orthorhombic hafnium oxide (HfO$_2$) (Pca2$_1$), Al$_{\mathrm{Hf}}$–Si$_{\mathrm{Hf}}$ center
functional: r²SCAN
remark: the host may rearrange around Al_Hf–Si_Hf(+2); the host may rearrange around Al_Hf(+1)
binding energy (positive if they attract) (Al_Hf(+1) + Si_Hf(+1) → Al_Hf–Si_Hf(+2)): 0.82 eV